Simulation summary

| formula | system | functional | remark | result |
|---|---|---|---|---|
| alpha-quartz GeO2 | (P_Ge + N_O) complex, charge 0, atom: N with 1 P at 1.54 Å and 1 Ge at 1.76 Å, part of the defect | r²SCAN | - | ground-state q_Bader(N) -1.88 e |
| polar Pca2₁ phase of Hf0.25Zr0.75O2 with 12.5 cat.% Ga and compensating vacancies on 3.12% of O sites | fully relaxed Zr21Hf7Ga4O62 supercell, one special quasi-random structure | r²SCAN+rVV10 | the polar phase is strongly distorted | mean strain-clamped static permittivity, electronic plus ionic 27.9; ε_11^S (static, a = long axis) 20.4; static dielectric tensor component ε_22 at constant strain 27.8; polar-axis (c) static dielectric constant, strain-clamped 35.4 |
| F-transfer step from adsorbed SiHF to the Pt(111) surface, SiHF* → SiH* + F* | - | r²SCAN+rVV10//rev-vdW-DF2 | the same calculation in rev-vdW-DF2 missed its lab check; the saddle has no imaginary mode on a rigid slab | E_a from the adsorbed reactant 1.67 eV |
| isolated Pt adatom on strained Ru(0001) (in-plane ε_xx = ε_yy = −1.5%) | - | PBEsol | the same calculation in r2SCAN+rVV10 missed its lab check on metal adatoms | energy change on adsorbing an isolated atom on the surface (negative if bound) -5.760 eV |